Simulation summary

α-cristobalite SiO2(101) with 4.9 single silanols per nm², reaction O-Hf(C5H5)2Me* + H2O → O-Hf(C5H5)2(OH)* + CH4 (co-reactant's ligand exchange; following O-H* + HfCp2Me2 → O-Hf(C5H5)2Me* + CH4; the grafted Hf is bonded to one O of the surface), 1.63 nm² cell
functional: HSE06-D3(BJ)//r2SCAN+rVV10
remark: not checked against measurements
adsorption energy before reaction (negative if bound): -0.67 eV
reaction energy (from the separated reactants to the separated products): -1.68 eV
reaction energy (from the separated reactants to the adsorbed products, before desorption): -1.89 eV
desorption energy of the gaseous product: 0.20 eV